{"formula": "In1 N3 Ti2", "sg": "P-3m1", "case": "(10-10) surface plane, film thickness 5.3 Å", "xc": "DFT-PBEsol", "electron affinity [eV]": 4.67}
{"formula": "Si3 Sn1", "sg": "Pmma", "case": "(100) surface plane, H-capped slab of thickness 4.0 Å", "xc": "DFT-PBE", "electron affinity [eV]": 3.49}
{"formula": "Al1 As3 In2", "sg": "I-4m2", "case": "(100) surface plane, film thickness 4.2 Å", "xc": "DFT-PBE", "electron affinity [eV]": 3.56}
{"formula": "Au1 Li3 S2", "sg": "Ibam", "case": "(010) surface plane, film thickness 16.9 Å", "xc": "DFT-PBEsol", "electron affinity [eV]": 2.12}